DFT results

We ran r2SCAN-L on Mg₅Se₄S (space group Immm, #71) (element: Mg) and found that its change of ²⁵Mg's mean shielding with volume is 0.41 ppm per % and its largest span of ²⁵Mg's shielding is 3 ppm.